Simulation summary

| Formula | Symmetry | Method | Result |
|---|---|---|---|
| SiPtO₄ | I4₁md | r²SCAN | directionally averaged hole effective mass (harmonic mean) 1.628 m0 |
| ZrHfCo₂Mn₂Si₄ | C222 | PET-OMat-S (machine-learned potential) | GH 72.71 GPa; polycrystalline Young's modulus (Hill) 191.4 GPa; highest Γ-point phonon frequency of the simulation cell 478.8 cm⁻¹; polycrystalline Poisson's ratio ν (Hill average) 0.317; isotropic aggregate VP 6.091 km s⁻¹; vt (polycrystal) 3.156 km s⁻¹ |